We ran SevenNet-l3i5 (machine-learned potential) on a neutral selenium vacancy (site 2 of 2) in ordered ZnS0.6Se0.4 [Cm, #8] (pure-element reservoirs, 30-atom supercell) and found that its formation enthalpy is 3.41 eV.
When a neutral sulfur vacancy (site 1 of 3) in ordered CuS0.5Se0.5 [P3m1, #156] (pure-element reservoirs, 36-atom supercell) is calculated with DFT (LDA) (remark: doubtful: it includes the strain energy of another functional's geometry), the formation enthalpy is 1.54 eV.
We ran PBE+D3(BJ) on a neutral sulfur vacancy (site 4 of 4) in SnSSe [P3m1, #156] (pure-element reservoirs, 36-atom supercell) and found that its formation enthalpy is 1.50 eV.
When a neutral nickel vacancy (site 2 of 3) in V13Ni3 [P4/mmm, #123] (nickel-rich, 32 atoms/cell) is calculated with DFT-PBEsol, the formation enthalpy is 2.33 eV.